DFT results

[r2SCAN+rVV10] pseudomorphic Re/Rh(110), 1 ML coverage (remark: the slab's magnetism may be an artefact): workfunction = 4.46 eV, d_min(first layer–Rh_sub) = 2.53 Å, Bader charge per atom in the first layer = 0.32 e, abs(ms) per atom in the topmost layer, Hirshfeld partitioning = 0.00 Bohr magnetons, εd − EF (top layer) = -1.09 eV
[r2SCAN+rVV10] pseudomorphic Pd/Ir(111), 1 ML coverage: workfunction = 5.06 eV, d_min(first layer–Ir_sub) = 2.75 Å, Bader charge per atom in the first layer = -0.04 e, abs(ms) per atom in the topmost layer, Hirshfeld partitioning = 0.00 Bohr magnetons, εd − EF (top layer) = -2.28 eV
[r2SCAN+rVV10] (110)-oriented RuO2 with a clean surface, lateral cell area of 1.18 nm²: work function (WF) = 5.67 eV
[rev-vdW-DF2] NH2/NiSi(111), Ni/Si-terminated surface, simulation cell of 1.16 nm² in the surface plane (remark: the surface itself rearranges; at best metastable in rev-vdW-DF2): WF at 13.8 per nm² = 2.70 eV, average Bader charge per adsorbate at a coverage of 13.8 nm⁻² = -0.74 e
[r2SCAN+rVV10] pseudomorphic Os film on the bare Ta-terminated θ-TaN(0001) surface, 1 ML coverage (remark: the slab's magnetism may be an artefact): workfunction = 4.55 eV, d_min(first layer–Ta_sub) = 2.63 Å, Bader charge per atom in the first layer = -0.64 e, abs(ms) per atom in the topmost layer, Hirshfeld partitioning = 0.00 Bohr magnetons, εd − EF (top layer) = -0.85 eV
[r2SCAN+rVV10] single Mn atom on free-standing graphene with a six-atom vacancy (one ring removed) whose 6 edge atoms are each terminated by one F, landing site, 72 atoms in the sheet supercell: φ on the metal-atom side = 4.12 eV
[r2SCAN+rVV10] pseudomorphic Cu on bare MgO(100), 2 monolayers: workfunction = 3.77 eV, d_min(first layer–O_sub) = 2.09 Å, Bader charge per atom in the first layer = -0.02 e, abs(ms) per atom in the topmost layer, Hirshfeld partitioning = 0.00 Bohr magnetons, εd − EF (top layer) = -2.46 eV
[r²SCAN] Al1 Pt1 [P213], substrate-free layer, 1.03 nm thick, parallel to the (110) plane, 18-layer slab, Al-terminated on both sides, surface layer 0.65 Å above the next Al/Pt layer before relaxation (remark: this method missed its lab check on elements' work functions): WF = 4.67 eV
[RPBE//r2SCAN+rVV10] initially bare Al(110), after adsorbing 4.4 H per nm², 0.90 nm² cell (remark: a rebuilt layer, which a real surface needn't reach; r2SCAN+rVV10 missed its lab check on level shifts): work function (WF) = 4.42 eV, Φ(modified) − Φ(unmodified) = 0.40 eV
[r2SCAN+rVV10] F-covered Cu(110) at a coverage of 16.7 F atoms/nm², starting from the clean surface, lateral cell area of 0.72 nm² (remark: a rebuilt layer, which a real surface needn't reach; this method missed its lab check on level shifts): work function (WF) = 6.35 eV, Φ(modified) − Φ(unmodified) = 1.81 eV
[r2SCAN+rVV10] coherently strained Mo film on a WS2 monolayer, film thickness of 3 monolayers: workfunction = 4.21 eV, d_min(first layer–S_sub) = 2.39 Å, Bader charge per atom in the first layer = 0.42 e, abs(ms) per atom in the topmost layer, Hirshfeld partitioning = 0.00 Bohr magnetons, εd − EF (top layer) = 0.09 eV
[r2SCAN+rVV10] pseudomorphic Nb/Rh(110), 1 ML coverage (remark: the slab's magnetism may be an artefact): workfunction = 3.92 eV, d_min(first layer–Rh_sub) = 2.65 Å, Bader charge per atom in the first layer = 0.83 e, abs(ms) per atom in the topmost layer, Hirshfeld partitioning = 0.69 Bohr magnetons, εd − EF (top layer) = 0.36 eV